Computed values

According to HSE06 ΔSCF on r2SCAN+rVV10 geometries, a surface O atom (bonded to 2 H and Hf; donating an H bond to Cl, donating an H bond to O; 2.8 Å below the adsorbate-free surface's top heavy atom) beside reacted WCl6 (split into Cl5W (on Hf and O) and Cl (on Hf)) on a-HfO2 functionalized with OH at 6.7 groups/nm² (coverage = 0.84/nm2) (remark: its lab check passed, but had no case like this; one small patch, and a learned potential made the glass; other products may be lower) has an O 1s core-level binding energy (CLBE, from the surface's pre-adsorption vacuum level, aligned to one measured peak) of 537.63 eV and an EB(O 1s) − EB(substrate O 1s) of 3.28 eV. According to HSE06 ΔSCF on r2SCAN geometries, an O atom (neighbours In at 2.01 Å (which has 5 O), In at 2.02 Å (6 O), In at 2.08 Å (6 O); 2.73 Å from the defect) at interstitial H (charge -1; as H on metal; nearest metals In at 1.9 Å, In at 1.9 Å, In at 3.1 Å, In at 3.3 Å and Zn at 3.4 Å) in In-Zn-O in the amorphous phase (In:Zn at. ratio 5:1) (remark: not checked against measurements; a learned potential made the glass; usually not the lowest form at this charge; without the cell's charged background, about 0.2 eV higher per unit of positive charge) has an O 1s chemical shift in binding energy, referenced to the average of all O sites in the defect-free film of -0.66 eV. According to PBEsol, CuYP2Se6 monolayer, CuInP2S6 structure type (up-polarized, optimized from a polar initial structure) (remark: the same calculation in r2SCAN+rVV10 missed its lab check; another form is lower than the polar one) has a height of the mobile cation above the layer's middle of 1.084 Å. At the r2SCAN level, a complex of a Mn-for-Ga substitution and a Si-for-Ga substitution in α-gallium mononitride (charge +1, Cs symmetry, local vibrational mode: the highest of 8, mainly a stretch of N-Si) shows a ²⁸Si→³⁰Si isotope shift of the harmonic frequency for the defect's Si atom of -5.3 cm^-1 and a harmonic ¹⁴N → ¹⁵N isotope shift for an N atom 1.75 Å from the defect Si atom of -17.9 cm^-1. According to PBEsol ΔSCF on HSE06 geometries, a Ga atom (bonded to 4 O at 1.76 to 1.89 Å; 2.8 Å from the defect's centre; 2.0 Å into the amorphous InGa3Zn2O8 from the interface) at an O vacancy with added F (charge +1; 1.1 Å into the amorphous InGa3Zn2O8 from the interface) in a stack of all-amorphous HfO2-on-InGa3Zn2O8 stack (remark: atoms' shifts narrowly missed their lab check; one small model of the interface; includes a wider rearrangement of the stack) has a Ga 2p BE shift vs. the same atom without the defect of 0.28 eV, a contribution of initial-state effects to the gallium 2p XPS shift compared with the same atom without the defect of 0.27 eV and a screening part of the defect-induced Ga 2p core-level shift (same atom, with vs. without the defect) of 0.01 eV. According to HSE06-D3(BJ)//r2SCAN+rVV10 with a ωB97M-V cluster correction, the reaction O-H* + Si2Cl6 → O-Si(SiCl3)Cl2* + HCl (first ligand exchange; SiCl3 = trichlorosilyl) on dried amorphous SiO2, with strained, exposed Si and 1.4 free OH per nm² (1.45 nm² surface cell) (remark: r2SCAN+rVV10 missed its lab check on barriers; includes a rearrangement after desorption; may bind too strongly, as part of the slab is held; one patch of a glass that a learned potential made) has an overall energy barrier including desorption (largest rise from any state to a subsequent one) of 0.97 eV. According to r2SCAN, zirconium(IV) oxide (ZrO2) (No. 14) (baddeleyite, a < b < c, β = 99°, uniaxial tensile stress along [010]) has a transverse strain along [100] at 1% tensile strain of -0.5 %, a transverse strain along [100] at 2.5% tensile strain of -1.2 %, a transverse strain along [100] at 5% tensile strain of -2.2 %, a transverse strain along [100] at 7.5% tensile strain of -3.3 %, a transverse strain along [100] at 8.8% tensile strain of -3.7 % and a transverse strain along [100] at 10% tensile strain of -4.2 %. At the HSE06 on r2SCAN geometries level, an O atom (bonded to 1 In and 2 Ga; to 3 In and 1 Ga without the defect; 2.78 Å from the defect) at an O vacancy with one H 2.8 Å away (charge -1; as H on metal; the missing O was bonded to 3 In; the metals nearest to the vacant site are In at 1.9 Å, In at 2.0 Å, In at 2.5 Å, In at 3.1 Å and In at 3.2 Å) in a-In–Ga–Zn–O with cation ratio In:Ga:Zn = 4:2:3 (remark: such values missed their lab check; a learned potential made the glass; metals trap two of the electrons, and in HSE06 such forms are almost never as stable as charge +1) shows a ¹⁷O quadrupolar coupling constant C_Q of 3.01 MHz. At the r2SCAN level, CoSi2 (Fm-3m) (fluorite-type structure, in tension along [211], other stresses relaxed) (remark: past the first instability in r2SCAN) shows an interatomic distance for the most elongated Si–Si neighbor pair under 17.5% tensile strain of 3.310 Å, an interatomic distance for the most elongated Si–Si neighbor pair under 20% tensile strain of 3.376 Å, an interatomic distance for the most elongated Si–Si neighbor pair under 22.5% tensile strain of 3.441 Å, an interatomic distance for the most elongated Si–Si neighbor pair under 25% tensile strain of 3.489 Å, an interatomic distance for the most elongated Si–Si neighbor pair under 26.2% tensile strain of 3.511 Å and an interatomic distance for the most elongated Si–Si neighbor pair under 27.5% tensile strain of 3.542 Å. According to G0W0@ωB97X-D3(BJ)//ωB97X-D3(BJ), gaseous Co(acac)(C2H4) (name: (acetylacetonato)(ethylene)cobalt) (remark: not checked against measurements) has an ionization energy of occupied level 31, counted from the highest, degenerate levels grouped of 15.0 eV, an ionization energy of occupied level 32, counted from the highest, degenerate levels grouped of 16.0 eV, an ionization energy of occupied level 33, counted from the highest, degenerate levels grouped of 16.0 eV, an ionization energy of occupied level 34, counted from the highest, degenerate levels grouped of 16.2 eV, an ionization energy of occupied level 35, counted from the highest, degenerate levels grouped of 17.4 eV and an ionization energy of occupied level 36, counted from the highest, degenerate levels grouped of 19.1 eV. According to r2SCAN with a full core hole, an O atom (neighbours In at 2.15 Å (which has 6 O), In at 2.18 Å (6 O), In at 2.22 Å (6 O), In at 2.28 Å (5 O)) in a-In–Ga–Zn–O with cation ratio In:Ga:Zn = 2:1:3 (defect-free, melt-quenched sample 3, broadened by 1 eV, energy scale aligned to the experimental peak of ZnO) (remark: such values missed their lab check; a learned potential made the glass) has an O K-edge XANES peak energy (peak 5 of 5) of 544.4 eV. According to r2SCAN, an In atom (bonded to 5 O and 1 H; to 6 O without the defect; 2.23 Å from the defect) at interstitial H (charge -1; as H on metal; nearest metals In at 1.8 Å, In at 2.2 Å, Ga at 3.0 Å, Zn at 3.6 Å and In at 3.7 Å) in a-In–Ga–Zn–O with cation ratio In:Ga:Zn = 3:2:1 (remark: such values missed their lab check, which had only other elements; a learned potential made the glass; usually not the lowest form at this charge; includes a lasting rearrangement of the glass) has a C_Q (e²qQ/h) of ¹¹⁵In of -233 MHz and a quadrupolar asymmetry parameter ηQ of 0.30. According to ωB97X-D3(BJ), the reactant complex of the gas-phase protolysis TaH3Cp2 + HBr → TaH2Cp2Br + H2 (2S+1 = 1) has an interatomic distance for the H-H bond made in the reaction of 1.44 Å and a Mayer bond index for the H-H bond formed by the reaction of 0.11. At the RPBE on r2SCAN geometries level, vanadium interstitial in amorphous Ni60Nb40 (relaxed from the largest voids, site-averaged) (remark: the same calculation in r2SCAN missed its lab check; a learned potential made the glass; single hops understate the barrier to diffusion) shows a lowest hopping barrier (single jump) of 1.16 eV. At the LAK on r2SCAN geometries level, a Zn atom (bonded to 4 O; 3.40 Å from the defect) at an O vacancy (charge +2; the missing O was bonded to 4 Zn; nearest metals Zn at 2.1 Å, Zn at 2.4 Å, Zn at 2.5 Å, Zn at 2.5 Å and Zn at 3.0 Å) in Ga-Zn-O in the amorphous phase (Ga:Zn at. ratio 1:5) (remark: such values missed their lab check; a learned potential made the glass) shows a ⁶⁷Zn quadrupole coupling constant (C_Q) of -17.1 MHz. At the rev-vdW-DF2 level, the band of the O-H stretch of hydrogen-bonded OH bonded to Si (one mode per cell) at the reacting site before the step O-H* + O-MoO2Cl* → (O)2MoO2* + HCl (earlier: MoO2Cl2 binds at O-H and loses Cl as HCl) on Si(100)-(2×1), with one OH and one H on each dimer, and every OH on the same side of the row (1.2 nm² cell) shows an average interatomic distance in the bonds that stretch of 0.984 Å. At the r2SCAN ΔSCF level, a complex of a Hf-for-Ga substitution and a H interstitial defect in beta-gallium sesquioxide (No. 12) (charge 0, on the Ga site with 6 O at 1.94 to 2.07 Å, atom: Hf with 1 H at 2.04 Å and 6 O at 2.04 to 2.26 Å, part of the defect) (remark: such values missed their lab check, which had only other elements; the frozen core may make Hf's shifts 10 to 20% too large) shows a Hf 4f binding energy minus that of hafnium substituting for gallium in charge state +1 of -0.70 eV, an initial-state contribution to the Hf 4f core-level shift relative to substitutional Hf on the Ga site in charge state +1 of -0.51 eV and a final-state contribution to the Hf 4f core-level shift relative to Hf on the Ga site in charge state +1 of -0.19 eV. According to ωB97M-V/SMD//B3LYP-D4 with no outer waters, [Pb(C2H3O2)(OH)(H2O)](aq) (roughly seesaw, singlet, ligand bound by 2 carboxyl O; ligand, in any protonation state: acetate) has a highest occupied MO energy of -9.700 eV, a lowest unoccupied molecular orbital (LUMO) energy (state may be diffuse) of 0.766 eV, a solvation energy ΔE_solv in implicit solvent of -122.8 kJ mol⁻¹ and an electric dipole moment (μ) of 6.19 D. According to HSE06 on r2SCAN+rVV10 geometries, antipolar orthorhombic (Pbca) ZrO2 with N on 3.12% of the anion sites and F on 3.12% of the anion sites (Zr32O60N2F2 supercell, zero stress) (remark: not checked against measurements) has an energy relative to the polar orthorhombic Pca2_1 phase of -9.2 meV per formula unit. At the r2SCAN level, a free-standing 3.02 nm thick (0001) film of molybdenum monophosphide (MoP) (No. 187) (19 atomic layers thick, Mo-terminated top and bottom, top side covered with 5.5 ordered O adatoms per nm²) (remark: this method missed its lab check on elements' work functions) shows a work function Φ averaged over both faces of 4.49 eV. According to HSE06 ΔSCF, an O atom (bonded to 3 Zr at 2.00 to 2.22 Å; 2.2 Å from the defect's centre; 5.2 Å into the amorphous Hf0.5Zr0.5O2 from the interface) at an O vacancy (charge -2; 5.6 Å into the amorphous Hf0.5Zr0.5O2 from the interface) in a stack of amorphous Hf0.5Zr0.5O2 on amorphous SiO2 (remark: atoms' shifts narrowly missed their lab check; one small model of the interface; includes a wider rearrangement of the stack) has an O 1s core-level shift with respect to the mean binding energy in the interior of a-Hf0.5Zr0.5O2 without the defect of -0.64 eV. According to HSE06, a complex of a Si-for-La substitution and a Sr-for-La substitution in hexagonal lanthanum sesquioxide (No. 164) (charge +1, spin 1/2, about C1 symmetry, nucleus: La with 7 O at 2.33 to 2.69 Å, 2.61 Å from the atom with the most spin) (remark: a lower, rearranged state exists; the isotropic part lacks core polarization) has an isotropic HFCC for lanthanum-139 of 11.0 MHz and a ¹³⁹La dipolar hyperfine term A_dip (A∥ = A_iso + 2A_dip) of 30.5 MHz. At the r2SCAN+rVV10 level, a K-for-Ge substitution in ordered GeSe0.75S0.25 (No. 2) (chemically ordered alloy, 2i lattice site, coordination shell of 1 S and 2 Se with mean radius 2.53 Å) shows a QTAIM charge of the K atom with the defect in the -1 charge state of 0.77 e. At the optB88-vdW//rev-vdW-DF2 level, Cl elimination from adsorbed SiCl4 to adsorbed SiCl3 on Si-terminated NiSi2(111) already carrying 5.2 Cl/nm² (1.15 nm² surface supercell) (remark: the same calculation in rev-vdW-DF2 missed its lab check on clean surfaces' barriers) shows an Ea from the adsorbed reactant of 1.33 eV, a reverse Ea relative to isolated adsorbed products of 1.53 eV and a TS energy vs. gas-phase reactant of 0.62 eV. According to r2SCAN+rVV10, S/Rh(111) with 1.3 S atoms nm⁻² adsorbed on the originally clean surface (surface unit cell of 0.75 nm²) (remark: r2SCAN+rVV10's magnetism here may be an artefact; this method missed its lab check on level shifts) has a vacuum level relative to the Fermi level of 5.28 eV and a ΔΦ relative to the unmodified surface of 0.04 eV. At the rev-vdW-DF2 level, H2O on the (321) surface of molybdenum precovered with 6.3 bromine atoms per nm² (1.11 nm² surface supercell) shows a minimum bond length from adsorbed-species oxygen to surface molybdenum of 2.30 Å and a d_max(O-H) within the adsorbate of 0.99 Å. At the r2SCAN level, an O atom (neighbours In at 2.10 Å (which has 4 O), Zn at 2.13 Å (5 O), In at 2.27 Å (6 O), In at 2.29 Å (4 O); 3.31 Å from the defect) at an O vacancy with one H 3.5 Å away (charge 0; as H on metal; the missing O was bonded to 2 In, 1 Ga and 1 Zn; the metals nearest to the vacant site are Zn at 1.9 Å, In at 1.9 Å, Zn at 2.7 Å, In at 2.7 Å and In at 3.5 Å) in a-In–Ga–Zn–O with cation ratio In:Ga:Zn = 4:1:1 (remark: a learned potential made the glass; it may ionize in a larger cell; this form is never the stable one in HSE06) shows an integrated s spin density within the atom's PAW sphere of 0.007 electrons and a p component of the local spin magnetization in the PAW sphere of 0.049 electrons. At the r2SCAN level, Cl on C's site next to Ga on Si's site in 4H-SiC (P63mc) (4H polytype, charge 0, on the Si site with 4 C at 1.89 to 1.90 Å and the C site with 4 Si at 1.88 to 1.90 Å) shows a C Bader charge averaged over 3 atoms located 2.4 Å from the center of the defect of -2.52 e, a Si Bader charge averaged over 2 atoms located 2.8 Å from the center of the defect of 2.75 e, a Si Bader charge (one atom, 3.1 Å from the defect center) of 2.00 e, a mean net Bader charge of 3 carbon atoms located 3.3 Å from the center of the defect (algebraically lower of 2 site types there) of -2.80 e, a q_Bader(C) at 3.3 Å from the defect centre (mean of 2 atoms, higher-valued of 2 distinct sets there) of -2.77 e and a Si Bader charge averaged over 3 atoms located 3.8 Å from the center of the defect of 2.78 e. According to r2SCAN, N,Cl-codoped tetragonal ZrO2 (P42/nmc) with anion-site fractions of 1.56% N and 1.56% Cl (Zr32O62NCl supercell, zero stress) (remark: the same calculation in r2SCAN+rVV10 missed its lab check; the tetragonal cell is distorted, and is tetragonal only on average; functionals disagree widely) has an average low-frequency dielectric constant at constant strain of 49.5, a lowest principal low-frequency permittivity at constant strain, electronic plus ionic of 19.7, a second-largest principal static permittivity at constant strain of 56.0 and a highest principal static relative permittivity at constant strain of 72.8. According to rev-vdW-DF2, an ordered monolayer of the alcohol C4H10O (R-OH → RO* + H*, R = butyl, H* on a surface anion) on bare MgO(100) (3.25 molecules per nm², 2 per cell) (remark: this kind of calculation missed its lab check; such changes were mostly too negative; protons moved, so the layer isn't quite the equation's product) has a surface-dipole contribution to the work function change on coating (vacuum-level step, no band bending) of -0.05 eV. According to HISS, C on Si's site near the interface of nitrided SiO2 on the polar faces of 4H-SiC (0.7 Å into the 4H-SiC from interface 1, the Si face, (0001), of 4H-SiC against nitrided SiO2) (remark: one site in one model; one charge is only metastable; the same calculation in HSE06 missed its lab check) has a trap energy ET − EV for the +2/+1 transition, with EV of 4H-SiC of -0.45 eV. According to TASK, an O vacancy defect near the interface of an amorphous SiO2 film with a β-Ga2O3(-201) substrate (2.9 Å into β-Ga2O3 from interface 1, site bonded to 4 Ga) (remark: one site in one model; the same calculation in HSE06 missed its lab check) has an effective correlation energy U_eff at charge state 0 of 1.90 eV.